Compound	Space group	Case	Functional	Remark	Result
N-covered Ni(100) at a coverage of 12.5 N atoms/nm², starting from the clean surface	-	reaction N(g) → N(surface), 0.96 nm² cell	RPBE//r2SCAN+rVV10	r2SCAN+rVV10 missed its lab check; a lower structure may exist; a rebuilt layer, which a real surface needn't reach; its electronic state is in doubt; the slab may be too thin	mean reaction energy (from zero up to this coverage) -4.94 eV
α-cristobalite SiO2(101) with 4.9 single silanols per nm²	-	band of the symmetric N-C stretch of CH3 bonded to N (mixed with the rock of CH3 bonded to N; one mode per cell) at the reacting site after the step O-Hf(C5H5)(NMe2)2* → O-HfH(C5H5)(NMe2)* + MeN=CH2 (earlier: HfCp(NMe2)3 binds at O-H and loses NMe2 as HNMe2), 1.6 nm² cell	DFT-PBEsol	not checked against measurements; the product may have lower forms; rough, from few k-points	infrared intensity (per cell, summed over both in-plane directions) 99 km/mol
bare Cu(111)	-	bis(ethylcyclopentadienyl)ruthenium adsorbed on a full inhibitor layer of methanethiol (bound by MeSH → CH3S* + ½ H2; 6.1 per nm²), 1.48 nm² cell	r2SCAN+rVV10	-	shortest distance from the molecule's H to an inhibitor's S 2.83 Å; height of the precursor's Ru above the undisturbed layer's top heavy atom 3.3 Å; net Bader charge of the adsorbed molecule 0.01 e
gas-phase fragmentation of the PHBr$_{2}$⁻ anion to PBr$_{2}$⁻ and atomic hydrogen	-	-	ωB97M-V//ωB97X-D3(BJ)	not checked against measurements	dissociation energy at 0 K 2.78 eV
in-layer Ga interstitial in free-standing GaS monolayer	-	-	rev-vdW-DF2	such values missed their lab check	transition level above valence band (+2/+1) -1.06 eV; transition level below conduction band (+2/+1) 3.49 eV; transition level relative to the vacuum level (+2/+1) -7.50 eV
a-InGaZnO$_{4}$	-	O atom (of a hydroxyl; neighbours Zn at 1.97 Å (which has 4 O), Zn at 2.15 Å (5 O), Ga at 2.18 Å (6 O); H at 0.983 Å; 0.98 Å from the defect) at interstitial H (charge -1; as a hydroxyl; nearest metals Zn at 2.5 Å, Ga at 2.6 Å, Ga at 2.6 Å, Zn at 2.7 Å and In at 3.0 Å)	DFT (r2SCAN)	not checked against measurements; a learned potential made the glass; it may ionize in a larger cell; metals trap two of the electrons, and in HSE06 such forms are almost never as stable as charge +1; includes a lasting rearrangement of the glass; without the cell's charged background, about 0.2 eV higher per unit of positive charge; with the core hole its sign may differ	initial-state O 1s binding-energy shift (relative to its element's mean in the defect-free film) 0.28 eV; initial-state O 1s binding-energy shift (relative to the same atom without the defect) 1.02 eV
FeCl(CO)$_{4}$⁺ formation from gas-phase FeCl$_{2}$(CO)$_{4}$ (e⁻ + FeCl$_{2}$(CO)$_{4}$ → FeCl(CO)$_{4}$⁺ + Cl + 2e⁻)	-	-	r2SCAN-D4//ωB97X-D3(BJ)	not checked against measurements; a ground state's spin is unsure	thermochemical threshold energy at 0 K 10.73 eV
tetragonal ZrO$_{2}$ (P42/nmc) doped with nitrogen on 3.12% of the anion sites, charge-balanced by oxygen vacancies on 1.56% of the O sites	-	clamped to the polar phase's (001) plane at +2% biaxial strain, in its own lowest orientation, Zr32O61N2 cell	r2SCAN+rVV10	not checked against measurements; the tetragonal cell is distorted, and is tetragonal only on average	shortest edge of the pseudocubic cell 5.146 Å; middle edge of the pseudocubic cell 5.166 Å; longest edge of the pseudocubic cell 5.372 Å
Cu atom inserted into amorphous ZrO$_{2}$	-	mean over cells' lowest sites	r2SCAN+rVV10 on r2SCAN geometries	not checked against measurements; a learned potential made the glass	transition level above valence band (+2/+1) 1.75 eV
dissociative electron ionisation of an isolated SiH$_{3}$Cl molecule giving neutral SiH$_{3}$, Cl⁺ and 2 outgoing electrons	-	-	r2SCAN-D4//ωB97X-D3(BJ)	not checked against measurements	thermochemical threshold energy at 0 K 17.55 eV
WCl5 adsorbed on Si-terminated tetragonal WSi2(112)	-	-	detailed balance with unit sticking on optB88-vdW//rev-vdW-DF2	the same calculation in rev-vdW-DF2 missed its lab check on binding energies	log10 of the desorption rate constant in s⁻¹ (200 °C) -11.7; log10 of the desorption rate constant in s⁻¹ (300 °C) -6.5; log10 of the desorption rate constant in s⁻¹ (400 °C) -2.9
Re–Pt pair (neutral atoms, isolated)	-	lowest electronic state found	scalar-relativistic r2SCAN	-	highest occupied orbital energy (0.45 Å apart) -3.44 eV; highest occupied orbital energy (0.5 Å apart) -4.02 eV; highest occupied orbital energy (0.6 Å apart) -4.31 eV; highest occupied orbital energy (0.7 Å apart) -4.61 eV; highest occupied orbital energy (0.8 Å apart) -5.20 eV; highest occupied orbital energy (0.9 Å apart) -5.19 eV
Ir	Fm$\bar{3}$m, No. 225	freestanding 1.09-nm-thick (110)-oriented thin film, 8 atomic layers, with 9.5 N atoms/nm² adsorbed in an ordered layer on the top face	DFT (r2SCAN)	this method missed its lab check on elements' work functions; the adsorbed layer is unstable against desorbing as molecules	work function (mean of the top and bottom faces) 5.21 eV
the reaction CCO* → CO* + C* on Ru(10-11)	-	-	rev-vdW-DF2	-	C-C distance in the transition state (breaking bond) 1.67 Å; magnitude of the transition state's imaginary frequency (rigid slab) 371 cm-1; net Bader charge on the adsorbate in the transition state -0.99 e; zero-point correction to the forward barrier -0.09 eV
hexagonal GaN (P63mc) with Mg substituting for 2.78% of the Ga atoms (1.2×10²¹ cm⁻³)	-	periodic array of neutral dopants, at the undoped r2SCAN lattice	DFT (r2SCAN)	the same calculation in HSE06 missed its lab check	change from spin-orbit coupling in the optical effective mass (undoped host with as many holes in rigid bands) 0.0 %
pristine Co(0001) surface	-	reaction MoO2Cl* → MoO2* + Cl* (further dissociation; following MoO2Cl2 → MoO2Cl* + Cl*; the grafted Mo is bonded to four Co of the surface), 0.84 nm² cell	rev-vdW-DF2//r2SCAN+rVV10	not checked against measurements	activation barrier 0.69 eV; reverse barrier 0.06 eV
N* on β-Si$_{3}$N$_{4}$(0001) covered with 6.0 OH and 6.0 NH per nm²	-	coverage 0.67 per nm²	RPBE-D3//r2SCAN+rVV10	not checked against measurements; the surface is metastable, as it has a lower form; a bond of the surface opens	adsorption energy (negative if bound) -1.42 eV; adsorption energy (against half a free N2 molecule) 3.64 eV
metathesis reaction ZrF$_{4}$ + Al(CH$_{3}$)$_{2}$Cl → ZrClF$_{3}$ + Al(CH$_{3}$)$_{2}$F in the gas phase	-	-	ωB97M-V//ωB97X-D3(BJ)	not checked against measurements	reaction enthalpy at 298 K 0.8 kJ/mol; Gibbs energy of reaction at 100 °C and 1 bar -4.4 kJ/mol; Gibbs energy of reaction at 200 °C and 1 bar -5.7 kJ/mol; Gibbs energy of reaction at 300 °C and 1 bar -6.9 kJ/mol; Gibbs energy of reaction at 400 °C and 1 bar -8.2 kJ/mol
the gas-phase dissociative electron attachment e⁻ + SbCl5 → SbCl4⁻ + Cl	-	-	PBE0-D3(BJ)//ωB97X-D3(BJ)	not checked against measurements	thermochemical threshold energy at 0 K -2.02 eV
antipolar orthorhombic (Pbca) ZrO$_{2}$ with Mo on 12.5% of the cation sites and charge-compensating vacancies on 6.25% of the cation sites	-	stress-free, one quasi-random Zr26Mo4O64 cell	DFT (r2SCAN)	not checked against measurements	energy relative to the polar Pca21 phase 30.5 meV per formula unit
ZrSiO4	I41/amd	vacancy of Zr, charge -3, spin 1/2, about Cs symmetry, nucleus: O with 1 Si at 1.69 Å and 1 Zr at 2.37 Å, with the most spin	hybrid DFT (HSE06)	this charge is never the stable one; the state is in doubt	isotropic ¹⁷O hyperfine coupling a -38.8 MHz; axial ¹⁷O hyperfine coupling b (A∥ = a + 2b) -130 MHz; quadrupole coupling eQVzz/h of ¹⁷O -14.8 MHz; field-gradient asymmetry η 0.35; net spin on the atom (in its Voronoi cell) 0.888 electrons; net s spin on the atom (in its PAW sphere) 0.011 electrons
La_Hf at the 180° domain wall on (010) in polar orthorhombic HfO$_{2}$ (space group Pca2_1)	-	with the tetragonal pattern reversed and the polar layers in register, which is locally Pbca, charge -1, defect at (0, 0, 0) of the non-polar parent's cell, one defect per 53 Å² of wall	LDA on r2SCAN+rVV10 geometries	not checked against measurements; uncorrected for its images' field, which can attract the wall	binding energy to the wall (positive if they attract) 0.072 eV; size of its energy difference between the two domains 0.000 eV
MgO	Fm$\bar{3}$m, No. 225	carbon-on-oxygen substitution, charge +3, spin 1/2, about Cs symmetry, nucleus: C with 2 O at 1.43 Å and 4 Mg at 1.97 to 2.40 Å, part of the defect and with the most spin	hybrid DFT (HSE06)	this charge is never the stable one	principal ¹³C hyperfine value (smallest in size) 37.7 MHz; principal ¹³C hyperfine value (middle in size) 39.7 MHz; principal ¹³C hyperfine value (largest in size) 266 MHz; core-polarization part of the isotropic ¹³C hyperfine coupling -86.5 MHz
AlN	P6$_{3}$mc, No. 186	C_Al at the (11$\bar{2}$0) prismatic stacking fault, with a shift of 1/2[1-101], charge +1	HSE06 on r2SCAN geometries	not checked against measurements	segregation energy (on the site nearest the fault plane, negative if bound) -0.235 eV; segregation energy (on the lowest site near the fault, negative if bound) -0.432 eV